DFT results

barium digermanate in #64, gap: HSE06, wavelength: 589, thickness: 500 by r2SCAN with independent particles and HSE06's gap, at long wavelengths => independent-particle refractive index in the long-wavelength limit 1.89, zero-frequency birefringence at the independent-particle level 0.028
Cu2Al2Se3S in C2, gap: own, wavelength: 589, thickness: 500 by r2SCAN with independent particles and B3LYP's gap, at long wavelengths => independent-particle refractive index in the long-wavelength limit 2.40, zero-frequency birefringence at the independent-particle level 0.033
MgMo2O4 in Fd-3m, gap: HSE06, wavelength: 589, thickness: 500 by r2SCAN+U with independent particles and HSE06's gap, at long wavelengths => independent-particle refractive index in the long-wavelength limit 2.20, zero-frequency birefringence at the independent-particle level 0.011
Cu₂SiS₃ in #36, gap: HSE06, wavelength: 589, thickness: 500 by r2SCAN with independent particles and HSE06's gap, at long wavelengths => independent-particle refractive index in the long-wavelength limit 2.65, zero-frequency birefringence at the independent-particle level 0.081
wurtzite-stannite Cu₂MgSiS₄, gap: HSE06, wavelength: 589, thickness: 500 by r2SCAN with independent particles and HSE06's gap, at long wavelengths => independent-particle refractive index in the long-wavelength limit 2.39, zero-frequency birefringence at the independent-particle level 0.057
gallium germanium telluride in #166, gap: HSE06, wavelength: 589, thickness: 500 by r2SCAN with independent particles and HSE06's gap, at long wavelengths => independent-particle refractive index in the long-wavelength limit 3.13, zero-frequency birefringence at the independent-particle level 0.196
CsTlO in C2/m, gap: HSE06, wavelength: 589, thickness: 500 by r2SCAN with independent particles and HSE06's gap, at long wavelengths => independent-particle refractive index in the long-wavelength limit 2.17, zero-frequency birefringence at the independent-particle level 0.053
inverse spinel dizinc stannate in #74, gap: HSE06, wavelength: 589, thickness: 500 by r2SCAN with independent particles and HSE06's gap, at long wavelengths => independent-particle refractive index in the long-wavelength limit 1.93, zero-frequency birefringence at the independent-particle level 0.036 [measured: Zn2SnO4 (Fd-3m): refractive index 2]
stannite CuZn₂GaSe₄ in #121, gap: HSE06, wavelength: 589, thickness: 500 by r2SCAN with independent particles and HSE06's gap, at long wavelengths => independent-particle refractive index in the long-wavelength limit 2.61, zero-frequency birefringence at the independent-particle level 0.024
Mg₃NF₃ in #221, gap: HSE06, wavelength: 589, thickness: 500 by r2SCAN with independent particles and HSE06's gap, at long wavelengths => independent-particle refractive index in the long-wavelength limit 1.60, zero-frequency birefringence at the independent-particle level 0.000
Re₃Se₄Br in #14, gap: G0W0, wavelength: 589, thickness: 500 by r2SCAN+rVV10 with independent particles and G0W0's gap, at long wavelengths => independent-particle refractive index in the long-wavelength limit 3.02, zero-frequency birefringence at the independent-particle level 0.178
ordered inverse spinel manganese orthotitanate, gap: HSE06, wavelength: 589, thickness: 500 by r2SCAN+U with independent particles and HSE06's gap, at long wavelengths => independent-particle refractive index in the long-wavelength limit 2.15, zero-frequency birefringence at the independent-particle level 0.018
trechmannite (AgAsS₂), gap: HSE06, wavelength: 589, thickness: 500 by r2SCAN+rVV10 with independent particles and HSE06's gap, at long wavelengths => independent-particle refractive index in the long-wavelength limit 2.85, zero-frequency birefringence at the independent-particle level 0.345 [measured: refractive index 2.6 (trechmannite, at 671 nm, lithium light), size of the birefringence 0.05 (trechmannite, at 589 nm)]
Ag₂ZnSiTe₄ in #82, gap: HSE06, wavelength: 589, thickness: 500 by r2SCAN with independent particles and HSE06's gap, at long wavelengths => independent-particle refractive index in the long-wavelength limit 2.94, zero-frequency birefringence at the independent-particle level 0.022
Cs₂SiS₃ in #12, gap: HSE06, wavelength: 589, thickness: 500 by r2SCAN with independent particles and HSE06's gap, at long wavelengths => independent-particle refractive index in the long-wavelength limit 1.88, zero-frequency birefringence at the independent-particle level 0.086
strontium metaniobate in #14, gap: HSE06, wavelength: 589, thickness: 500 by r2SCAN with independent particles and HSE06's gap, at long wavelengths => independent-particle refractive index in the long-wavelength limit 2.13, zero-frequency birefringence at the independent-particle level 0.103
CrMo₇Br₁₆Cl₈ in #8, gap: HSE06, wavelength: 589, thickness: 500 by r2SCAN+U+rVV10 with independent particles and HSE06's gap, at long wavelengths => independent-particle refractive index in the long-wavelength limit 2.10, zero-frequency birefringence at the independent-particle level 0.196
PrOS in #64, gap: HSE06, wavelength: 589, thickness: 500 by r2SCAN with independent particles and HSE06's gap, at long wavelengths => independent-particle refractive index in the long-wavelength limit 2.28, zero-frequency birefringence at the independent-particle level 0.232
MgMnTe₂ in #115, gap: HSE06, wavelength: 589, thickness: 500 by r2SCAN+rVV10 with independent particles and HSE06's gap, at long wavelengths => independent-particle refractive index in the long-wavelength limit 2.37, zero-frequency birefringence at the independent-particle level 0.028
Mg₇Zn₁₆GeS₂₄ in #6, gap: own, wavelength: 589, thickness: 500 by r2SCAN with independent particles and r2SCANh's gap, at long wavelengths => independent-particle refractive index in the long-wavelength limit 2.23, zero-frequency birefringence at the independent-particle level 0.011
Mg₇HgZn₈Si₁₆As₃₂ in #82, gap: own, wavelength: 589, thickness: 500 by r2SCAN with independent particles and r2SCANh's gap, at long wavelengths => independent-particle refractive index in the long-wavelength limit 3.09, zero-frequency birefringence at the independent-particle level 0.018
LiSrSb in #62, gap: HSE06, wavelength: 589, thickness: 500 by r2SCAN with independent particles and HSE06's gap, at long wavelengths => independent-particle refractive index in the long-wavelength limit 2.93, zero-frequency birefringence at the independent-particle level 0.030
Li3UO4 in I4/mmm, gap: HSE06, wavelength: 589, thickness: 500 by r2SCAN with independent particles and HSE06's gap, at long wavelengths => independent-particle refractive index in the long-wavelength limit 1.90, zero-frequency birefringence at the independent-particle level 0.101
ZrCuSiAs-type LaZnAsO, gap: HSE06, wavelength: 589, thickness: 500 by r2SCAN with independent particles and HSE06's gap, at long wavelengths => independent-particle refractive index in the long-wavelength limit 2.94, zero-frequency birefringence at the independent-particle level 0.170